Simulation summary

zircon-type TaBO₄ (temperature: 300) was studied in HSE06, where its lattice thermal conductivity along the most conductive direction at 300 K from the Boltzmann transport equation with HSE06 equals 55.92 W/(m·K), its average lattice thermal conductivity without isotope scattering at 300 K from the Boltzmann transport equation using HSE06 equals 48.66 W/(m·K), its 4-phonon scattering normalised by total scattering for heat-transporting modes at 300 K (phonon Boltzmann equation, HSE06 hybrid DFT) equals 2.3 %, its Λ at κ_cum/κ_L = 0.5 (HSE06 phonon BTE, 300 K) equals 200.2 nm, its lattice thermal conductivity along the a axis at 300 K from the Boltzmann transport equation with HSE06 equals 44.77 W/(m·K) and its lattice contribution to the thermal conductivity along b at 300 K (Boltzmann transport, HSE06 hybrid functional) equals 44.77 W/(m·K).